Formula & Symmetry & Case & Method & Remark & Result \\
\hline
amorphous gallium-zinc oxide (1:5 Ga:Zn) & - & O atom (bonded to 4 Zn; 2.64 Å from the defect) at an O vacancy (charge +2; the missing O was bonded to 4 Zn; nearest metals Zn at 2.1 Å, Zn at 2.3 Å, Zn at 2.3 Å, Zn at 2.4 Å and Zn at 2.9 Å) & LAK on r2SCAN geometries & such values missed their lab check; a learned potential made the glass & ¹⁷O C_Q 3.04 MHz \\
an isolated pair of neutral Ne and Cl atoms & - & lowest electronic state found, the interaction energy over the bare nuclei's repulsion & scalar-relativistic r2SCAN & not checked against measurements & interatomic screening function at 0.4 Å separation 0.134; interatomic screening function at 0.45 Å separation 0.115; interatomic screening function at 0.5 Å separation 0.0980; interatomic screening function at 0.6 Å separation 0.0665; interatomic screening function at 0.7 Å separation 0.0443; interatomic screening function at 0.8 Å separation 0.0300 \\
polar orthorhombic (Pca21) Hf$_{0.5}$Zr$_{0.5}$O$_{2}$ with Sm on 6.25% of the cation sites and compensating vacancies on 1.56% of the O sites & - & unstressed, disorder represented by a single Hf$_{15}$Zr$_{15}$Sm$_{2}$O$_{63}$ quasirandom cell & r2SCAN+rVV10 & - & average Bader charge of Sm 2.19 e; average Bader charge of Hf 2.73 e; average Bader charge of Zr 2.68 e; average Bader charge of O -1.36 e \\
amorphous indium gallium zinc oxide with an atomic ratio of In:Ga:Zn = 1:3:2 & - & O atom (bonded to 1 Ga and 2 Zn; 3.01 Å from the defect) at an O vacancy holding one H (charge -1; as H on metal; the missing O was bonded to 1 In, 1 Ga and 1 Zn; nearest metals Zn at 1.8 Å, In at 2.3 Å, Ga at 2.8 Å, Zn at 3.2 Å and Ga at 3.5 Å) & DFT (r2SCAN) & such values missed their lab check; a learned potential made the glass; metals trap two of the electrons, and in HSE06 such forms are almost never as stable as charge +1; includes a lasting rearrangement of the glass & ¹⁷O C_Q 4.36 MHz; electric field gradient asymmetry parameter 0.57 \\
Cu substituting for Al at the Σ3 (112)[1-10] symmetric tilt grain boundary in CsCl-type NiAl & - & most stable site, one solute atom per 0.80 nm² & DFT (r2SCAN) & - & d$_{min}$(Cu-Al) at the Cu solute 2.44 angstrom; d$_{min}$(Cu-Ni) at the Cu solute 2.47 angstrom; net Bader charge of the Cu solute -0.33 e; Voronoi volume of the Cu solute 12.1 Å3 \\
amorphous InGaZnO$_{4}$ generated with a cooling rate of 270 K/ps & - & O atom (bonded to 1 In and 2 Ga; 3.91 Å from the defect) at an O vacancy holding one H (charge +1; as H on metal; the missing O was bonded to 2 In and 1 Ga; nearest metals Ga at 1.9 Å, In at 2.1 Å, In at 2.5 Å, Ga at 3.5 Å and In at 3.5 Å) & HSE06 on r2SCAN geometries & such values missed their lab check; a learned potential made the glass & ¹⁷O C_Q 4.41 MHz \\
gaseous IrCp & - & - & ωB97M-V//ωB97X-D3(BJ) & the singlet is spin-contaminated, so the true gap may be twice this; strong spin-orbit coupling is left out & singlet–triplet gap (E$_{S}$ − E$_{T}$) 25.5 kJ mol⁻¹ \\
wurtzite AlN alloyed with In at 8.33% of the cation sites & - & (0001) thin film under -2% biaxial strain, one quasirandom Al$_{44}$In$_{4}$N$_{48}$ supercell & r2SCAN+rVV10 & not checked against measurements & static k value perpendicular to the c-axis at fixed strain 7.76; static dielectric tensor component ε$_{33}$ at fixed strain 9.12 \\
bare W(110) & - & reaction HfCp(NMe2)3 → C11H22HfN3* + H* (by C-H scission; HfCp(NMe2)3 = (cyclopentadienyl)tris(dimethylamido)hafnium) at a full inhibitor layer of aniline (bound by aniline → C6H6N* + ½ H2; 2.0 per nm²), 1.48 nm² cell, gas at 10 Pa & transition-state theory on r2SCAN+rVV10 & not checked against measurements; its electronic state is in doubt; with estimated vibrations & Arrhenius parameter E$_{a}$ for the rate constant from the adsorbed state at 250 °C 0.42 eV; log10 of the pre-exponential factor for the reaction from the adsorbed state in s⁻¹ at 250 °C 8.2; log k (base 10, k in s⁻¹) for the surface reaction from the adsorbed state at 250 °C 4.2 \\
CoAl & Pm-3m & free-standing 0.55 nm diameter [100] nanowire, 6 atoms per repeat, as Al3Co3 & DFT-PBEsol & - & N$_{broken}$/N$_{bulk}$ for bonds no longer than 2.93 Å in the ideal cut 43 %; fraction of atoms with CN < CN_bulk in the ideal bulk-truncated structure 100 % \\
an N vacancy near the interface of pseudomorphic Al0.25Ga0.75N on GaN(0001) & - & 3.6 Å into the GaN from interface 2, the N face, (000-1), of GaN against Al0.25Ga0.75N, at a site bonded to 4 Ga & hybrid DFT (HSE06) & one site in one model; this method missed its lab check & position of the vertical +1 → 0 level above the top of the valence band of GaN 3.69 eV; E$_{relax}$ after vertical transition (+1 → 0) 0.61 eV; position of the vertical 0 → +1 level above the top of the valence band of GaN 2.25 eV; E$_{relax}$ after vertical transition (0 → +1) 0.82 eV; ΔQ (+1/0) 3.2 amu^½ Å \\
HfZrO4 & Pc & W on Hf's site, net spin 1 μB at charge +1 and 2 μB at charge 0 & DFT (r2SCAN) & this method missed its lab check & (+/0) thermodynamic transition level above the valence band edge 2.77 eV; (+/0) thermodynamic transition level below the conduction band edge 1.70 eV \\
HfAl$_{2}$O$_{5}$ with an amorphous structure & - & one H2O molecule, at the transition state in the bottleneck of one simulation cell, centered 1.72 Å from the nearest atom of the unperturbed glass, shortest contact H···O 1.45 Å & r2SCAN+rVV10 & a learned potential made the glass; bonds of the glass change; for the intact gas, which may also react with the glass; the gas reacts beyond the saddle & net AIM charge on the molecule -0.08 e; internuclear distance of the longest bond in the molecule 1.035 angstrom; maximum atomic displacement of the glass 0.74 angstrom; glass deformation energy E$_{def}$ 1.72 eV \\
β-Si$_{3}$N$_{4}$(0001) surface terminated with 6.0 OH nm⁻² and 6.0 NH nm⁻² & - & reaction Hacac → acac* + H* (by O-H scission, opening one of the surface's Si-N bonds; Hacac = acetylacetone (enol)), cell footprint 1.50 nm², gas pressure set to 10 Pa & transition-state theory on ωB97M-V//r2SCAN+rVV10 & r2SCAN+rVV10 missed its lab check on sticking probabilities; the slab has a lower form; with estimated vibrations & log k (base 10, k in s⁻¹) for the surface reaction from the adsorbed state at 250 °C -8.2 \\
interstitial H in amorphous In-Ga-Zn oxide (In:Ga:Zn = 2:2:1) & - & 168-atom sample no. 3 & DFT (r2SCAN) & a learned potential made the glass; the activation energy is too high, to judge by measurements & macroscopic migration barrier, highest saddle on the easiest long-range path minus deepest-site energy, q = +1 1.35 eV \\
α-cristobalite SiO$_{2}$(101) with a surface NH$_{2}$ density of 4.9 nm⁻² & - & band of the symmetric N-H stretch of NH2 bonded to Si (4 modes per cell) at the reacting site after the step N-H* + HfCl4 → N-HfCl3* + HCl, 1.6 nm² supercell & DFT-PBEsol & not checked against measurements; one of several forms of this termination; the product may have lower forms & integrated IR absorption intensity per cell, polarised along the surface normal 18 km/mol \\
cyclo[C(CH$_{2}$CH$_{3}$)CH$_{2}$CH$_{2}$CH$_{2}$CH](ads) → cyclo[C(CH$_{2}$CH$_{3}$)CH$_{2}$CH$_{2}$CHCH](ads) + H(ads) over Al-terminated RuAl (100) & - & - & harmonic transition-state theory on RPBE//rev-vdW-DF2 & the reactant is unbound in this method, so this means little & log10 k$_{f}$(200 °C) in s⁻¹ 4.3; log10 k$_{f}$(300 °C) in s⁻¹ 5.8; log10 k$_{f}$(400 °C) in s⁻¹ 7.0 \\
a free-standing (-111) film of 6 cation layers cut from monoclinic (P21/c) ZrO2 & - & bare, doped with 1 Si for Zr per 44 Å² cell, dopants in the middle layers & r2SCAN+rVV10 & not checked against measurements & ECN_av(Si) 4.0; average Si–ligand distance in the first coordination shell 1.669 angstrom; average Bader charge of Si 3.19 e; mean change of the bond vectors well away from the dopants 0.08 angstrom \\
CpRu(CO)2Et + O$_{2}$ thermal ALD of Ru on an Ru(10$\bar{1}$5) substrate & - & doses: 10 Pa for 2 s then 100 Pa for 10 s, with 5 s purges & a mean-field microkinetic model on RPBE//rev-vdW-DF2 (worse than guessing on published processes) & this model missed its lab check; every site acts as a step edge in the model; the precursor already loosens a ligand as it lands; the model has no sink for the precursor's carbon, so any that stays limits growth; saturation is unsure, as dense layers rebuild the surface & T$_{min}$ of the ALD window (scan range 50–400 °C) 200 °C \\
the gas-phase reaction BH2N(C(CH3)(NCH(CH3)2))(CH(CH3)2) → CH3CH(CH3)NC(CH3)NC(CH3)CH3 + BH3 & - & - & r2SCAN+rVV10//PBE0-D3(BJ) & not checked against measurements & ΔH_298K of reaction 244.0 kJ mol⁻¹ \\
gas-phase reaction MoOF3 + NH3 → MoOF2(NH2) + HF & - & - & transition-state theory on r2SCAN-D4//PBE0-D3(BJ) & not checked against measurements; the saddle lies below the separated products; the barrier from the reactants' complex may be much higher & log10 of the pseudo-first-order rate constant in s⁻¹ at 100 Pa of co-reactant and 200 °C 0.4; log10 of the pseudo-first-order rate constant in s⁻¹ at 100 Pa of co-reactant and 300 °C 0.8; log10 of the pseudo-first-order rate constant in s⁻¹ at 100 Pa of co-reactant and 400 °C 1.1 \\
nitrogen substituting for oxygen in amorphous indium gallium oxide with In:Ga = 1:5 & - & on a host O site, original nearest neighbours Ga (1.82 Å), Ga (1.85 Å) and In (2.13 Å) & HISS & a learned potential made the glass; not checked against measurements, and a related check on crystals missed; one site in one model & O vacancy filling energy relative to ½N$_{2}$ (q = 0 empty, q = -1 filled, E$_{F}$ at the CBM, negative if exothermic) -1.29 eV; O vacancy filling energy relative to ½N$_{2}$ (q = +2 empty, q = -1 filled, E$_{F}$ at the CBM, negative if exothermic) -3.89 eV \\
amorphous indium gallium zinc oxide with an atomic ratio of In:Ga:Zn = 5:1:6 & - & O atom (bonded to 2 In and 2 Zn at 1.96 to 2.24 Å), pristine structure from quench run 1 & HSE06 on r2SCAN geometries & such values missed their lab check; a learned potential made the glass & ¹⁷O C_Q -1.60 MHz \\
zinc-blende silicon carbide & - & Ir-for-C substitution (Ir$_{C}$), charge state +1, free-carrier scattering neglected, defect concentration 1 × 10²⁰ cm⁻³ & r2SCAN + T-matrix and Boltzmann transport & this method missed its lab check on dopants that give free carriers; the defect's scattering is probably a little low & reduction in lattice thermal conductivity at 300 K 67 %; additional thermal resistivity at 300 K 4.1 m K/kW \\